{"formula": "2H-MoSe2", "xc": "PBEsol, with the gap widened to HSE06's", "ε∞ (scissor-corrected to the HSE06 gap)": 11.9, "static relative permittivity εr with the bandgap opened to match HSE06": 12.2}